Simulation summary

r2SCAN+rVV10 gives a shorted capacitor of polar (Pca21) Hf0.5Zr0.5O2 (001) between W(110) electrodes (8 cation planes thick, ordered alloy, bcc W strained to fit the film, abrupt single-domain model, polarization counted from cubic fluorite, with 1/2 O removed for each outermost cation at its top interface, polarized toward the top interface, at the interface that the polarization points toward) (remark: not checked against measurements; the film reconstructed here) a N_contacts/A for O(film)–W(electrode) of 5.0 per nm², a d_min(O_film–W_electrode) of 2.12 Å, a mean separation of film O and electrode W atoms in contact across the interface of 2.17 Å, a N_contacts/A for Zr(film)–W(electrode) of 15.1 per nm², a d_min(Zr_film–W_electrode) of 2.69 Å and a mean separation of film Zr and electrode W atoms in contact across the interface of 3.18 Å.